* Ni1.167Zn1.833V2O8 (space group Cmce), random alloy: r2SCAN+U formation energy per atom -2.0 eV atom⁻¹
* SnMn₂Br₆ (space group C2/m): r2SCAN+U+rVV10 formation energy per atom -1.1 eV atom⁻¹
* Rh₀.₇₅V₀.₂₅O₂ (space group Pmma), random mixed crystal: r2SCAN+U formation energy per atom -1.4 eV atom⁻¹
* ZnO₀.₀₇₁Se₀.₉₂₉ (space group P6₃mc), random mixed crystal: r²SCAN formation energy per atom -0.9 eV atom⁻¹
* Fe₀.₂₅Cr₀.₇₅B₄ (space group Pnnm), random mixed crystal: r²SCAN formation energy per atom -0.2 eV atom⁻¹
* Cd₀.₂₅Fe₀.₇₅Pt (space group P4/mmm), random mixed crystal: r²SCAN formation energy per atom -0.3 eV atom⁻¹
* Mo0.75Cr0.25Te2 (space group P63/mmc), random alloy: r2SCAN+rVV10 formation energy per atom -0.3 eV atom⁻¹
* Y1.25La0.75O3 (space group Ia-3), random alloy: r²SCAN formation energy per atom -3.8 eV atom⁻¹
* SrAl₁.₅Ga₂.₅O₇ (space group C2/c), random mixed crystal: r²SCAN formation energy per atom -2.7 eV atom⁻¹
* La₄As₃ (space group R3̄m): r2SCAN+rVV10 formation energy per atom -1.5 eV atom⁻¹
* 15R-ZnS (space group R3m): r²SCAN formation energy per atom -1.0 eV atom⁻¹ [observed: ZnS (sphalerite, F-43m): formation enthalpy = -202.9 kJ/mol (298 K)]
* YCr0.5Mn0.5O3 (space group Pnma), random alloy: r2SCAN+U formation energy per atom -3.1 eV atom⁻¹